Computed values

cesium bismuth manganese selenide (CsBiMnSe₃) [Cmcm]
functional: r2SCAN+rVV10
net magnetic moment: 0.00 μB/atom

CaPd4Au8 [I4/mmm]
functional: r2SCAN
field gradient Vzz (Ca): 1.32 ×10²¹ V/m²
field gradient's asymmetry (Ca): 0.00
quadrupole coupling size (Ca): 1.30 MHz
highest NQR line (Ca): 0.279 MHz
field gradient Vzz (Pd): -4.42 ×10²¹ V/m²
field gradient's asymmetry (Pd): 0.53

Ho₅Ge₃C [P6₃/mcm]
functional: r2SCAN
electrons per atom (filled shells, Ho 5d): 2.0
electrons per atom (filled shells, Ge 4s): 1.4
band centre from the Fermi level (filled shells, Ge 4s): -8.10 eV
electrons per atom (filled shells, Ge 4p): 3.2
band centre from the Fermi level (filled shells, Ge 4p): -1.86 eV
electrons per atom (filled shells, C 2p): 3.3

Ba2GdRuO6 [Fm-3m]
functional: r2SCAN
formation energy: -2.71 eV/atom

potassium sodium indium arsenide (K₂NaInAs₂) [Ibam]
functional: r2SCAN+rVV10
mean Bader basin volume (K): 24.1 Å³
mean Bader basin volume (Na): 10.0 Å³
mean Bader basin volume (In): 22.3 Å³
mean Bader basin volume (As): 45.8 Å³

potassium protactinium neptunium oxide (K₄PaNp₃O₁₂) [C2/m]
functional: r2SCAN
volume: 16.0 Å³/atom

La-In-Al compound La₂InAl₅ [Amm2]
functional: r2SCAN
mean Bader basin volume (La): 24.3 Å³
mean Bader basin volume (In): 27.6 Å³
mean Bader basin volume (Al): 21.9 Å³

Er-Pt-Al compound ErPt₃Al₅ [Pnma]
functional: r2SCAN
absorption of a small sphere in water (400 to 700 nm): 21 μm²/μm³
absorption of a small sphere in water (700 to 1350 nm): 4.6 μm²/μm³

Sc-Mg-Rh-Sn compound ScMgRhSn [F4̄3m]
functional: r2SCAN shifted to the HSE06 gap
refractive index at long wavelengths: 4.48
electronic permittivity: 20.1
refractive index at 589 nm: 5.38
onset of direct absorption at 1 per μm: 1.39 eV
theoretical onset above band gap: 0.86 eV
onset of direct absorption at 10 per μm: 1.42 eV

copper manganese selenide (Cu₂MnSe₄) [Imma]
functional: HSE06
theoretical band gap: 0.00 eV

Rh-Pd-Pt compound RhPdPt₂ [P4/mmm]
functional: r2SCAN
Curie temperature: 425 K
mean field temperature: 662 K
Curie Weiss temperature: 611 K
magnon bandwidth: 880 meV

Sc6Sn2O [P-3m1]
functional: r2SCAN
mean Bader charge (Sc): 1.07 e
mean Bader charge (Sn): -2.41 e
mean Bader charge (O): -1.56 e

indium aluminum sulfide (In₄AlS₆) [Cc]
functional: r2SCAN+rVV10
elastic constant (C44): 16.2 GPa
elastic constant (C55): 12.4 GPa
elastic constant (C66): 14.0 GPa
elastic constant (C15): -5.7 GPa
elastic constant (C25): -0.9 GPa
elastic constant (C35): -0.3 GPa

Sr₂TbCu₂GaO₇ [Ima2]
functional: r2SCAN shifted to the HSE06 gap
remark: 4f levels left out
onset of direct absorption at 1 per μm: 3.46 eV
theoretical onset above band gap: 0.69 eV
onset of direct absorption at 10 per μm: 3.54 eV
direct absorption at 589 nm: 0.00 per μm
efficiency of an ideal solar cell 0.5 μm thick by direct absorption: 1.1 %

CoNi3Al4 [P4/mmm]
functional: r2SCAN
unscreened plasma energy of free electrons: 5.61 eV
least unscreened plasma energy over polarisations: 3.75 eV
lowest plasmon: 18.33 eV
plasmonic quality −ε1/ε2 at 633 nm: 0.12
sunlight absorbed by an opaque piece: 40 %
daylight through a 10 nm film: 45 %

Li₆BrCl₅ [C2/m]
functional: r2SCAN shifted to the HSE06 gap
refractive index at long wavelengths: 1.73
electronic permittivity: 3.00
refractive index at 589 nm: 1.75
birefringence at long wavelengths: 0.000
birefringence at 589 nm: 0.000
Abbe number: 49